When a titanium atom occupying a silicon lattice site complexed with a carbon atom occupying a silicon lattice site in beta-N4Si3 (total magnetic moment 0 μB for q = 0 and 1 μB for q = -1, metastable configuration at q = 0) is calculated with r2SCAN, the mass-weighted displacement ΔQ between the charge states (0/-1) is 1.00 amu^½ Å and the largest displacement of an atom between the charge states (0/-1) is 0.09 Å.
We ran HISS on La on Hf's site next to interstitial Cu in monoclinic HfO2 (space group P21/c) (net spin 0 μB at charge 0 and 1 μB at charge -1, in a metastable form at charge 0) (remark: one charge is never the lowest (negative U)) and found that its mass-weighted displacement ΔQ between the charge states (0/-1) is 3.00 amu^½ Å and its largest displacement of an atom between the charge states (0/-1) is 0.22 Å.